| crystal | symmetry | functional | incompressibility [GPa] | expt. |
|---|---|---|---|---|
| Hf2Ta | #164 | r2SCAN | 128 | - |
| Sr17LaCoTi6Ge2O36 | #107 | r2SCAN | 140 | - |
| Y4ZrN3Cl4 | #166 | r2SCAN+D4 | 50 | - |
| (SF3)(BF4) (trifluorosulfonium tetrafluoroborate) | #62 | r2SCAN | 8 | - |
| CuAl2Si2As5 | #1 | r2SCAN | 80 | - |
| CuAuSiTe3 | #8 | r2SCAN | 56 | - |
| zinc-blende cadmium monosulfide | #216 | r2SCAN | 60 | CdS (P63mc): bulk modulus 61.5 GPa |
| PdBr2 (palladous bromide) | #58 | r2SCAN | 13 | - |
| Ni2GeO4 (nickel orthogermanate) | #227 | r2SCAN+U | 208 | bulk modulus 203 GPa |
| Na3Re4O12 | #204 | r2SCAN | 167 | - |
| Sr3Fe2O5Cl2 | #139 | r2SCAN+U | 75 | - |
| PaOs3B | #221 | r2SCAN+rVV10 | 294 | - |
| RuO(OH) | P21/c | r2SCAN | 202 | - |
| Cu2CdSiTe2S2 | #5 | r2SCAN | 65 | - |
| Sr3Fe2Si3O12 | #230 | r2SCAN+U | 149 | - |
| Ga3P2Se | #164 | r2SCAN+rVV10 | 50 | - |
| Ag3Sn | #221 | r2SCAN+rVV10 | 96 | - |
| Sr3HgHf2Zr2O12 | #148 | r2SCAN | 170 | - |
| Zn7O6S | #5 | r2SCAN | 135 | - |
| PbAs2O6 | P-31m | r2SCAN+rVV10 | 134 | - |
| FeOsSi4 | #64 | r2SCAN | 204 | - |
| W5Cu2Al13 | #87 | r2SCAN | 168 | - |
| Sc12C5S7 | #162 | r2SCAN | 128 | - |
| Ta3Nb3V2Ir8Ge8 | #6 | r2SCAN | 229 | - |
| Be4MoO7 | #216 | r2SCAN | 209 | - |
| LiNiGa2 | Fm-3m | r2SCAN+rVV10 | 112 | - |
| PdGeSe | #29 | r2SCAN+rVV10 | 114 | - |
| ordered Mg0.5Zn0.5O | #166 | r2SCAN | 179 | - |
| Sc2Se3 (scandium sesquiselenide) | #70 | r2SCAN | 52 | - |
| VSbO5 | #14 | r2SCAN | 119 | - |
| NiTe2O5 | #62 | r2SCAN+U | 57 | - |
| Au3Si4P4H | #160 | PBEsol | 63 | - |